{"formula": "OH-terminated amorphous InGaZnO4 (6.9 OH nm⁻²)", "case": "Si atom (in ClH2OSi; bonded to H, O and Cl, and to O of the surface) of the adsorbed product of the step O-SiHCl2* + H2O → O-SiHCl(OH)* + HCl (earlier: SiHCl3 binds at O-H and loses Cl as HCl), adsorbed at a surface density of 0.86 × 10¹⁴ per cm²", "xc": "r²SCAN ΔSCF on r²SCAN+rVV10 geometries", "remark": "not checked against measurements; one small patch, and a learned potential made the glass; the surface is metastable, as it has a lower form; the product may have lower forms", "ΔBE(Si 2p3/2) vs. Si bonded to H and 3 Cl in SiHCl3(g) [eV]": -2.68, "initial-state Si 2p3/2 binding-energy shift referenced to Si with one H and 3 Cl neighbors in gas-phase SiHCl3 [eV]": -1.99, "screening-induced part of the Si 2p3/2 core-level shift relative to the Si bonded to H and 3 Cl in free SiHCl3 molecules [eV]": -0.69}
{"formula": "bare NiSi(010), in the setting Pnma, whose b is the shortest axis", "case": "Si atom (in C3H10NSi; bonded to N and 3 C) of reacted SiMe3(NHSiMe3) (split into C3H9Si (on Si) and C3H10NSi (on Si)), coverage 0.44 per nm²", "xc": "PBEsol ΔSCF on r²SCAN+rVV10 geometries", "remark": "not checked against measurements; the thin slab distorts; the surface is metastable, as it has a lower form; other products may be lower", "core-level Si 2p3/2 binding-energy shift (relative to Si bonded to N and 3 C in gaseous SiMe3(NHSiMe3), after adding the adsorbate-free surface's work function) [eV]": -0.76}
{"formula": "clean, dimerized Si0.5Ge0.5(100) with p(2x2) dimer buckling", "case": "Si atom (in Cl5Si2; bonded to 3 Cl and Si) of reacted Si2Cl6 (split into Cl5Si2 (on Ge) and Cl (on Si)), adsorbed at a surface density of 0.82 × 10¹⁴ per cm²", "xc": "HSE06 ΔSCF on r²SCAN+rVV10 geometries", "remark": "not checked against measurements; one random arrangement of the alloy; other products may be lower", "BE(Si 2p3/2) − BE(Si 2p3/2, Si bonded to 3 Cl and Si in Si2Cl6 gas) [eV]": -1.40}
{"formula": "Si(100)-(2×1):Cl with Cl–Si–Si–Cl dimers", "case": "Si atom (in F2Si; bonded to 2 F, and to Cl and Si of the surface) of reacted SiF2 (turned into ClF2Si (with Cl from the slab, on Si)), adsorbed at a surface density of 0.85 × 10¹⁴ per cm²", "xc": "PBEsol ΔSCF on r²SCAN+rVV10 geometries", "remark": "not checked against measurements; other products may be lower", "Si 2p3/2 CLS relative to Si coordinated to 2 F in an isolated SiF2 molecule [eV]": -2.35}
{"formula": "Al2O3(0001) (α phase, hydroxylated, terminal OH: 5.1 nm⁻², bridging OH: 5.1 nm⁻²)", "case": "Si atom (in ClH2Si; bonded to 2 H and Cl, and to O of the surface) of reacted SiH2Cl2 (split into ClH3OSi (with OH from the slab, with no bond to the surface) and Cl (on Al)), adsorbed at a surface density of 0.73 × 10¹⁴ per cm²", "xc": "HSE06 ΔSCF on r²SCAN+rVV10 geometries", "remark": "not checked against measurements; other products may be lower", "Si 2p3/2 binding energy shift with respect to Si bound to 2 H and 2 Cl atoms in gaseous SiH2Cl2 [eV]": -1.38}
{"formula": "bare InP(110)", "case": "Si atom (bonded to 3 C and Cl) of intact adsorbed SiMe3Cl, coverage 0.68 per nm²", "xc": "HSE06 ΔSCF on r²SCAN+rVV10 geometries", "remark": "not checked against measurements", "Si 2p3/2 binding energy shift relative to Si bonded to 3 C and one Cl in gas-phase SiMe3Cl [eV]": -0.29}
{"formula": "bare Mo(110) surface", "case": "Si atom (in CH3Si; bonded to C, and to 4 Mo of the surface) of reacted SiMeCl3 (split into CH3Si (on Mo) and 3 × Cl (on Mo)), adsorbed at a surface density of 0.89 × 10¹⁴ per cm²", "xc": "RPBE ΔSCF on r²SCAN+rVV10 geometries", "remark": "not checked against measurements; other products may be lower", "core-level Si 2p3/2 binding-energy shift (relative to Si bonded to C and 3 Cl in gaseous SiMeCl3, after adding the adsorbate-free surface's work function) [eV]": -5.66}
{"formula": "hydroxylated monoclinic HfO2(-111), with 2.3 terminal OH and 2.3 bridging OH per nm²", "case": "Si atom (bonded to F and 3 C) of intact adsorbed SiMe3F, coverage 0.76 per nm²", "xc": "PBEsol ΔSCF on r²SCAN+rVV10 geometries", "remark": "not checked against measurements; at best metastable, as a reacted form is lower", "core-level Si 2p3/2 binding-energy shift (relative to Si bonded to F and 3 C in gaseous SiMe3F) [eV]": -0.03}
{"formula": "pristine anatase TiO2(101)", "case": "Si atom (in F3Si; bonded to 3 F, and to O of the surface) of reacted SiF4 (split into F3Si (on O and Ti) and F (on Ti)), adsorbed at a surface density of 0.86 × 10¹⁴ per cm²", "xc": "PBEsol ΔSCF on r²SCAN+rVV10 geometries", "remark": "not checked against measurements; other products may be lower", "Si 2p3/2 CLS relative to Si coordinated to 4 F in an isolated SiF4 molecule [eV]": -2.46}
{"formula": "GaN(10-10), with one OH on each top Ga and one H on each top N", "case": "Si atom (in C3H9Si; bonded to 3 C, and to O of the surface) of reacted SiMe3Cl (split into C3H10OSi (with OH from the slab, with no bond to the surface) and Cl (on Ga)), coverage 1.01 per nm²", "xc": "HSE06 ΔSCF on r²SCAN+rVV10 geometries", "remark": "not checked against measurements; other products may be lower", "Si 2p3/2 binding energy shift relative to Si bonded to 3 C and one Cl in gas-phase SiMe3Cl [eV]": -1.59}
{"formula": "bare W(110)", "case": "Si atom (bonded to 4 O, and to W of the surface) of intact adsorbed Si(OEt)4, coverage 0.88 per nm²", "xc": "r²SCAN ΔSCF on r²SCAN+rVV10 geometries", "remark": "not checked against measurements; partly dissociated, with a bond stretched by over 18%; at best metastable, as a reacted form is lower", "core-level Si 2p3/2 binding-energy shift (relative to Si bonded to 4 O in gaseous Si(OEt)4, after adding the adsorbate-free surface's work function) [eV]": -0.92, "initial-state part of the Si 2p3/2 shift (relative to Si bonded to 4 O in gaseous Si(OEt)4, after adding the adsorbate-free surface's work function) [eV]": 2.03, "final-state (screening) part of the Si 2p3/2 shift (relative to Si bonded to 4 O in gaseous Si(OEt)4, after adding the adsorbate-free surface's work function) [eV]": -2.95}
{"formula": "bare Co(0001) surface", "case": "Si atom (bonded to 2 H and 2 I) of intact adsorbed SiH2I2, adsorbed at a surface density of 1.19 × 10¹⁴ per cm²", "xc": "r²SCAN ΔSCF on r²SCAN+rVV10 geometries", "remark": "not checked against measurements; at best metastable, as a reacted form is lower", "work-function-corrected Si 2p3/2 BE shift (adsorbate-free surface Φ added) relative to Si coordinated by 2 H and 2 I in gas-phase SiH2I2 [eV]": -2.32, "Si 2p3/2 initial-state CLS (vs. Si bonded to 2 H and 2 I in gas-phase SiH2I2, adsorbate-free surface work function added) [eV]": 1.07, "final-state (screening) part of the Si 2p3/2 shift (relative to Si bonded to 2 H and 2 I in gaseous SiH2I2, after adding the adsorbate-free surface's work function) [eV]": -3.39}
{"formula": "hydroxylated α-cristobalite SiO2(101) (single silanols, 4.9 OH/nm²)", "case": "Si atom (in C5H14OSbSeSi; bonded to 3 C and Se) of the adsorbed product of the step O-Sb(OEt)2* + Se(SiMe3)2 → O-Sb(OEt)(Se(SiMe3))* + SiMe3(OEt) (earlier: Sb(OEt)3 binds at O-H and loses OEt as EtOH), adsorbed at a surface density of 0.61 × 10¹⁴ per cm²", "xc": "HSE06 ΔSCF on r²SCAN+rVV10 geometries", "remark": "not checked against measurements; the product may have lower forms; less sure, as electrons probably drifted into a level that the hole pulls down", "core-level Si 2p3/2 binding-energy shift (relative to Si bonded to 3 C and Se in gaseous Se(SiMe3)2) [eV]": 0.02}
{"formula": "clean diamond(100) in the symmetric-dimer (2×1) structure", "case": "Si atom (in SiH3; bonded to 3 H, and to C of the surface) of reacted SiH4 (split into SiH3 (on C) and H (on C)), adsorbed at a surface density of 0.99 × 10¹⁴ per cm²", "xc": "r²SCAN ΔSCF on r²SCAN+rVV10 geometries", "remark": "not checked against measurements; other products may be lower", "Si 2p3/2 CLS relative to Si coordinated to 4 H in an isolated SiH4 molecule [eV]": -1.17, "initial-state term of ΔEB(Si 2p3/2) relative to Si attached to 4 H in SiH4 gas [eV]": 0.75, "final-state relaxation contribution to the Si 2p3/2 chemical shift from silicon bonded to 4 hydrogen atoms in the free SiH4 molecule [eV]": -1.92}
{"formula": "β-Si3N4 (0001) facet functionalized with NH2 at 6.0/nm² and NH at 6.0/nm²", "case": "Si atom (in a molecule with no bond to the surface; bonded to 2 H and 2 N) of intact adsorbed SiH2(NHtBu)2, adsorbed at a surface density of 0.67 × 10¹⁴ per cm²", "xc": "r²SCAN ΔSCF on r²SCAN+rVV10 geometries", "remark": "not checked against measurements", "core-level Si 2p3/2 binding-energy shift (relative to Si bonded to 2 H and 2 N in gaseous SiH2(NHtBu)2) [eV]": -1.11, "initial-state part of the Si 2p3/2 shift (relative to Si bonded to 2 H and 2 N in gaseous SiH2(NHtBu)2) [eV]": -0.26, "final-state (screening) part of the Si 2p3/2 shift (relative to Si bonded to 2 H and 2 N in gaseous SiH2(NHtBu)2) [eV]": -0.85}
{"formula": "zinc-blende ZnS(110) surface with one H2S for every top-layer Zn, a third of them dissociated into SH and H", "case": "Si atom (in C5H16NSi, which has no bond to the surface; bonded to 3 C and N) of reacted SiMe3(NMe2) (turned into C5H16NSi (with H from the slab, with no bond to the surface)), adsorbed at a surface density of 0.82 × 10¹⁴ per cm²", "xc": "r²SCAN ΔSCF on r²SCAN+rVV10 geometries", "remark": "not checked against measurements; the surface is metastable, as it has a lower form; other products may be lower", "Si 2p3/2 BE shift relative to gas-phase TMSDMA (Si bonded to N and 3 C) [eV]": 1.30, "initial-state effect on the silicon 2p3/2 binding-energy shift with respect to Si bound to N and 3 C in gas-phase DMATMS [eV]": 2.27, "CLS_FS of Si 2p3/2 with respect to Si bonded to N and 3 C in gaseous SiMe3(NMe2) [eV]": -0.97}
{"formula": "bare TiN(100) surface", "case": "Si atom (bonded to 2 C and 2 Cl, and to N of the surface) of intact adsorbed SiMe2Cl2, adsorbed at a surface density of 0.86 × 10¹⁴ per cm²", "xc": "PBEsol ΔSCF on r²SCAN+rVV10 geometries", "remark": "not checked against measurements; partly dissociated, with a bond stretched by over 18%; at best metastable, as a reacted form is lower", "core-level Si 2p3/2 binding-energy shift (relative to Si bonded to 2 C and 2 Cl in gaseous SiMe2Cl2, after adding the adsorbate-free surface's work function) [eV]": -3.07}
{"formula": "Ru(0001)-(1×1)-H with H in all fcc hollows", "case": "Si atom (bonded to 4 H, and to 3 Ru of the surface) of intact adsorbed SiH3, adsorbed at a surface density of 0.99 × 10¹⁴ per cm²", "xc": "r²SCAN ΔSCF on r²SCAN+rVV10 geometries", "remark": "not checked against measurements; a bond of the surface opens", "XPS chemical shift of Si 2p3/2 vs. Si bonded to 4 H in SiH4(g) (adsorbate-free surface work function added) [eV]": -2.12, "Si 2p3/2 binding-energy shift excluding final-state relaxation, with the pre-adsorption surface work function added (reference: Si bonded to 4 H in gas-phase SiH4) [eV]": 1.26, "final-state (FS) term of the Si 2p3/2 CLS (ref. Si bound to 4 H in SiH4 gas, adsorbate-free surface WF added) [eV]": -3.38}
{"formula": "bare β-Ga2O3(010)", "case": "Si atom (in H8NSi3; bonded to 3 H and N; Si-N 1.78 Å) of reacted trisilylamine (split into H8NSi3 (on Ga and O) and H (on Ga)), coverage 0.73 per nm²", "xc": "HSE06 ΔSCF on r²SCAN+rVV10 geometries", "remark": "not checked against measurements; the surface is metastable, as it has a lower form; other products may be lower", "Si 2p3/2 core-level shift (CLS) referenced to Si coordinated by 3 H and N in gas-phase SiH3(NSi2H6) [eV]": 0.86}
{"formula": "bare Pd(111) surface", "case": "Si atom (in C3H9Si; bonded to 3 C, and to Pd of the surface) of reacted SiHMe3 (split into C3H9Si (on Pd) and H (on Pd)), adsorbed at a surface density of 0.95 × 10¹⁴ per cm²", "xc": "PBEsol ΔSCF on r²SCAN+rVV10 geometries", "remark": "not checked against measurements; other products may be lower", "core-level Si 2p3/2 binding-energy shift (relative to Si bonded to H and 3 C in gaseous SiHMe3, after adding the adsorbate-free surface's work function) [eV]": -1.41}
{"formula": "bare Pt(111)", "case": "Si atom (in Cl2Si; bonded to 2 Cl, and to 3 Pt of the surface) of reacted Si2Cl6 (split into Cl3Si (on Pt), Cl2Si (on Pt) and Cl (on Pt)), coverage 0.94 per nm²", "xc": "PBEsol ΔSCF on r²SCAN+rVV10 geometries", "remark": "not checked against measurements; other products may be lower", "Si 2p3/2 binding energy shift with respect to Si bound to 3 Cl and another Si in gaseous Si2Cl6 (adsorbate-free surface's work function added) [eV]": -2.47}
{"formula": "bare Cu2O(111)", "case": "Si atom (in H8NSi3; bonded to 3 H and N) of reacted trisilylamine (split into H8NSi3 (on Cu and O) and H (on Cu)), coverage 0.81 per nm²", "xc": "HSE06 ΔSCF on r²SCAN+rVV10 geometries", "remark": "not checked against measurements; another termination may be more stable; the surface is metastable, as it has a lower form; other products may be lower", "Si 2p3/2 core-level shift (CLS) referenced to Si coordinated by 3 H and N in gas-phase SiH3(NSi2H6) [eV]": -0.59}
{"formula": "pristine monoclinic ZrO2(-111)", "case": "Si atom (bonded to 2 H and 2 N, and to O of the surface) of intact adsorbed SiH2(NEt2)2, adsorbed at a surface density of 0.75 × 10¹⁴ per cm²", "xc": "r²SCAN ΔSCF on r²SCAN+rVV10 geometries", "remark": "not checked against measurements", "Si 2p3/2 XPS binding-energy shift referenced to Si bonded to 2 H and 2 N in gaseous H2Si[N(C2H5)2]2 [eV]": -0.09, "initial-state part of the Si 2p3/2 shift (relative to Si bonded to 2 H and 2 N in gaseous SiH2(NEt2)2) [eV]": 1.39, "final-state (screening) part of the Si 2p3/2 shift (relative to Si bonded to 2 H and 2 N in gaseous SiH2(NEt2)2) [eV]": -1.48}